First-principles data

The (10-10) face of RuRh3 [P63/mmc] (film thickness 9.3 Å) was studied in PBEsol, where its calculated electronic band gap equals 0.0 eV. The (11-20) face of Ta3W3Mo [R3m] (film thickness 6.8 Å) was studied in r2SCAN, where its calculated electronic band gap equals 0.0 eV. A (110) surface slab of La3AuZn2 (thickness ≈ 8 Å, Cu substituted for the outermost Au) was studied in HSE06, where its calculated electronic band gap equals 0.0 eV. Within r2SCAN, Pd2NiAu3Sn6 [C2/m] is found to have a calculated electronic band gap of 0.0 eV. The (11-20) face of MgBeZnTe3 [P3m1] (film thickness 6.4 Å) was studied in HISS+SOC, where its calculated electronic band gap equals 2.6 eV. ordered Li2BeSn0.5Ge0.5 [P-4m2] was studied in TM, where its calculated electronic band gap equals 0.0 eV. The (11-20) face of ordered Sn0.2Ge0.8Se0.8Te0.2 [R3m] (film thickness 4.0 Å) was studied in r2SCAN, where its calculated electronic band gap equals 1.2 eV. Within PBEsol+D3, the (100) face of BaMgO2 [P4/nmm] (film thickness 7.8 Å) is found to have a calculated electronic band gap of 2.7 eV.